Calculated properties

With DFT-LDA, we obtain for ordered AlP0.5Sb0.5 (space group R3m, #160) an atomic volume of 24.3 Å3/atom. With DFT (PBEsol), we obtain for scandium iron aluminum oxide (Sc2FeAlO6) (space group C2/m, #12) an atomic volume of 10.1 Å3/atom.